First-principles data

## Cs₃Na₂PuCl₉ (cesium sodium plutonium chloride) (space group P-3m1)
r2SCAN+rVV10 shifted to the HSE06 gap results
calculated excess of the optical onset over the energy gap: 0.62 eV
E_onset (direct absorption, α = 10/μm): 3.56 eV
direct absorption coefficient at 589 nm: 0.72 per μm
limiting efficiency of a 0.5-micrometre-thick solar cell based on the direct absorption spectrum: 14.8 %